DFT results

r²SCAN+D3(BJ) predicts that a freestanding sheet of cobalt dioxide (two layers, parallel, O over Co) has a lattice parameter a of 2.778 angstrom, a mean NN distance of 1.857 angstrom, a thickness d from the bottommost to the topmost atom of 6.300 angstrom and a distance between the centres of the two layers of 4.429 angstrom.